Calculated properties

1. Ag1 Ni8 [#139]: MACE-MPA-0 (machine-learned potential) (remark: without LO-TO splitting) top optical phonon 249 cm-1
2. In4Si3GeO14 [R-3m]: HSE06 hybrid DFT volume 10 Å³/atom
3. Cu1 V7 [#139]: r2SCAN meta-GGA lattice constant a 4.181 Å, lattice constant c 11.98 Å, density 6.663 g/cm³, mean distance to the nearest neighbour 2.536 Å
4. Co1 Ir1 Ni1 Si6 [#156]: r2SCAN meta-GGA density of states within about 0.2 eV of the Fermi level 0.225 states/eV per atom
5. YInCu2O2Se2 [P4mm]: DFT (PBEsol) energy of formation -1.3 eV/atom
6. Ca3 Mg1 O16 Te4 [#5]: MACE-MPA-0 (machine-learned potential) bulk modulus 101 GPa
7. Al2 As6 Ga1 In3 [#8], +2.4% biaxial strain in the (001) plane: SevenNet-l3i5 (machine-learned potential) volume 27 Å³/atom
8. ramsdellite TiO2 [Pnma], +2.4% uniaxial strain along [001]: r2SCAN meta-GGA energy relative to the unstrained cell 1.580 meV/atom, uniaxial stress, positive in tension 1.894 GPa